LiCu₆Al₃(100) slab in P2₁/m by the study of adsorption in BEEF-vdW (on RPBE's structures) => BEEF-vdW ensemble uncertainty in the S adsorption energy 0.20 eV
Ti₂TcSi₆(001) slab in C222, slab: large by the study of adsorption in BEEF-vdW (on RPBE's structures) => BEEF-vdW ensemble uncertainty in the S adsorption energy 0.14 eV
eta2-CuAl(010) slab by the study of adsorption in BEEF-vdW (on RPBE's structures) => BEEF-vdW ensemble uncertainty in the S adsorption energy 0.19 eV
Cu₃Si (tricopper silicide) in P6₃/mmc, (0001) slab by the study of adsorption in BEEF-vdW (on RPBE's structures) => BEEF-vdW ensemble uncertainty in the S adsorption energy 0.19 eV
Cu₆ZnGa₃(101) slab in P2₁/m by the study of adsorption in BEEF-vdW (on RPBE's structures) => BEEF-vdW ensemble uncertainty in the S adsorption energy 0.18 eV
Fe₁₁Si₅(100) slab in Pm3̄m by the study of adsorption in BEEF-vdW (on RPBE's structures) => BEEF-vdW ensemble uncertainty in the S adsorption energy 0.18 eV
SrNi2Ge2 in I4/mmm, (001) surface, slab: large by the study of adsorption in BEEF-vdW (on RPBE's structures) => BEEF-vdW ensemble uncertainty in the S adsorption energy 0.22 eV
stannite-type Cu₂CdSnTe₄(102) slab, slab: large by the study of adsorption in BEEF-vdW (on RPBE's structures) => BEEF-vdW ensemble uncertainty in the S adsorption energy 0.09 eV